First-principles data

[HSE06@PBE] BiLi2NbO6(11-20) surface in R-3, rhombohedral, 10.5 Å thick film: valence band maximum below the vacuum level = 8.39 eV
[PBE+D3] CsBrF6 in R-3, (11-20) surface, 11.9 Å film (remark: doubtful: it includes the strain energy of another functional's geometry): surface energy per unit area = 0.16 J/m^2
[GGA-PBEsol] KLi2NaTe2(110) surface in Pmma, orthorhombic, 7.0 Å thick film: electron affinity (EA) = 2.66 eV
[HSE06@PBE] neighborite (F3MgNa), (001)-oriented surface, 10.7 Å thick film: theoretical band gap Eg = 8.12 eV